Compound	Case	Functional	Remark	Result
amorphous Ga-Zn-O with Ga:Zn = 1:5	Zn atom (bonded to 4 O; 3.81 Å from the defect) at an O vacancy holding two H (charge 0; as two H on metals; the missing O was bonded to 4 Zn; nearest metals Zn at 2.0 Å, Zn at 2.1 Å, Zn at 2.4 Å, Zn at 2.8 Å and Zn at 2.9 Å)	HSE06 on r²SCAN geometries	such values missed their lab check; a learned potential made the glass; includes a lasting rearrangement of the glass	C_Q(⁶⁷Zn) 20.4 MHz
amorphous Ga-Zn-O with Ga:Zn = 1:1	Zn atom (bonded to 4 O; 3.42 Å from the defect) at an O vacancy (charge 0; the missing O was bonded to 2 Ga and 2 Zn; nearest metals Ga at 1.2 Å, Ga at 1.6 Å, Zn at 2.4 Å, Zn at 2.4 Å and Zn at 3.4 Å)	LAK on r²SCAN geometries	such values missed their lab check; a learned potential made the glass	C_Q(⁶⁷Zn) 21.4 MHz
amorphous In-Zn-O with In:Zn = 1:5	Zn atom (bonded to 4 O; 2.76 Å from the defect) at an O vacancy with one H 3.5 Å away (charge -1; as H on metal; the missing O was bonded to 1 In and 3 Zn; the metals nearest to the vacant site are In at 1.6 Å, Zn at 1.9 Å, Zn at 2.6 Å, Zn at 2.6 Å and Zn at 3.0 Å)	HSE06 on r²SCAN geometries	such values missed their lab check; a learned potential made the glass; metals trap two of the electrons, and in HSE06 such forms are almost never as stable as charge +1; includes a lasting rearrangement of the glass	C_Q(⁶⁷Zn) 33.7 MHz
amorphous Ga-Zn-O with Ga:Zn = 1:2	Zn atom (bonded to 4 O; to 5 O without the defect; 3.68 Å from the defect) at interstitial H (charge +1; as a hydroxyl; nearest metals Zn at 2.3 Å, Zn at 2.5 Å, Ga at 2.6 Å, Zn at 2.8 Å and Zn at 2.9 Å)	HSE06 on r²SCAN geometries	such values missed their lab check; a learned potential made the glass	C_Q(⁶⁷Zn) 15.7 MHz
amorphous In-Zn-O with In:Zn = 1:3	Zn atom (bonded to 4 O; 3.17 Å from the defect) at interstitial H (charge +1; as a hydroxyl; nearest metals Zn at 2.4 Å, Zn at 2.5 Å, In at 2.6 Å, In at 2.9 Å and Zn at 2.9 Å)	LAK on r²SCAN geometries	such values missed their lab check; a learned potential made the glass; includes a lasting rearrangement of the glass	C_Q(⁶⁷Zn) -9.6 MHz
amorphous In-Zn-O with In:Zn = 1:2	Zn atom (bonded to 4 O; 2.32 Å from the defect) at interstitial H (charge +1; as a hydroxyl; nearest metals Zn at 2.3 Å, Zn at 2.5 Å, Zn at 2.5 Å, In at 2.6 Å and Zn at 2.7 Å)	HSE06 on r²SCAN geometries	such values missed their lab check; a learned potential made the glass	C_Q(⁶⁷Zn) -15.0 MHz
amorphous In-Ga-Zn oxide (In:Ga:Zn = 5:1:6)	Zn atom (with a share of the trapped electrons; neighbours O at 2.00, 2.24 and 2.26 Å; H at 1.67 Å; nearest metal Zn at 2.46 Å; 1.67 Å from the defect) at an O vacancy with one H 2.7 Å away (charge -1; as H on metal; the missing O was bonded to 1 In and 3 Zn; the metals nearest to the vacant site are Zn at 1.6 Å, Zn at 1.8 Å, In at 2.0 Å, Zn at 2.2 Å and Zn at 3.1 Å)	LAK on r²SCAN geometries	such values missed their lab check; a learned potential made the glass; it may ionize in a larger cell; metals trap two of the electrons, and in HSE06 such forms are almost never as stable as charge +1	C_Q(⁶⁷Zn) 10.9 MHz; η_Q 0.56
amorphous mixed oxide of indium, gallium and zinc in the atomic proportions 2:1:3	Zn atom (bonded to 3 O; to 5 O without the defect; 2.33 Å from the defect) at an O vacancy holding two H (charge +2; as one H on metal and a hydroxyl; the missing O was bonded to 1 Ga and 3 Zn; nearest metals Zn at 1.9 Å, Zn at 2.0 Å, Zn at 2.3 Å, Ga at 3.1 Å and Zn at 3.4 Å)	LAK on r²SCAN geometries	such values missed their lab check; a learned potential made the glass	C_Q(⁶⁷Zn) 40.5 MHz